Simulation summary

[r²SCAN] Ir3NiGe4 [Pm]: calculated VBM–CBM gap = 0.00 eV
[LDA] Cu5In4Co [P3m1]: calculated VBM–CBM gap = 0.00 eV
[HSEsol] Fe3GeO4 [I-42m], using the Cu3GeO4 cell parameters: calculated VBM–CBM gap = 0.00 eV
[GW (G₀W₀@r2SCAN)] C3H5As3O8 [Cmc21]: calculated VBM–CBM gap = 4.34 eV